Computed values

rev-vdW-DF2 gives Ti(CH2)(CH3)Cp2 adsorbed on Si/Ti-terminated C54-TiSi2(131) (axes a < b < c) (remark: an adsorbate's ring lies on the surface, and has nearly left its metal) a minimum adsorbate–surface Ti–Si distance of 2.50 Å and a shortest bond between an Ti atom of the adsorbate and an Ti atom of the surface of 2.87 Å.